Computed values

## GeSe2 (space group Fdd2), Sb substituting for Ge (site 1 of 2), 8.33% Sb
WC results
net spin magnetisation per cell: 1 Bohr magnetons
largest atomic spin magnetic moment: 0.287 Bohr magnetons

## ScAl$_{3}$O$_{6}$ (space group R3, No. 146), Zr-on-Sc substitution, 1 in 4
DFT-PBEsol results
net spin magnetisation per cell: 0.998 Bohr magnetons
largest atomic spin magnetic moment: 0.469 Bohr magnetons

## Ga$_{4}$AlAs$_{5}$ (space group Cm, No. 8), Fe-on-Ga substitution (site 2 of 4), 1 in 12
DFT-PBEsol results
remark: doubtful: the moment doesn't fit the electron count, so bands are partly filled on this k-mesh
net spin magnetisation per cell: 3.875 Bohr magnetons
largest atomic spin magnetic moment: 2.856 Bohr magnetons

## Mg2H2O3 (space group P-3m1), F substituting for O (6-fold site), 1 in 12
rev-vdW-DF2 results
remark: doubtful
net spin magnetisation per cell: 0.125 Bohr magnetons
largest atomic spin magnetic moment: 0.002 Bohr magnetons

## cubic barium tin oxide, Tl-on-Ba substitution, 1 in 8
DFT-PBEsol results
net spin magnetisation per cell: 0.926 Bohr magnetons
largest atomic spin magnetic moment: 0.297 Bohr magnetons

## Hg$_{6}$SSe$_{2}$Te$_{3}$ (space group P3m1, No. 156), neutral vacancy on the Se sublattice (site 2 of 2), 36-atom cell
LAK results
remark: doubtful
net spin magnetisation per cell: 0.222 Bohr magnetons
largest atomic spin magnetic moment: 0.046 Bohr magnetons

## InAl3O6 (space group R3), Zn substituting for Al (site 2 of 3), 1 in 12
BLYP results
remark: doubtful: a missing or small moment may come from starting with too little spin, or none
net spin magnetisation per cell: 0.000 Bohr magnetons
largest atomic spin magnetic moment: 0.000 Bohr magnetons

## MnNiF$_{4}$ (space group Cmmm, No. 65), neutral vacancy on the F sublattice (next to 1 Mn and 2 Ni), 24-atom cell
revPBE results
net spin magnetisation per cell: 13 Bohr magnetons
largest atomic spin magnetic moment: 4.585 Bohr magnetons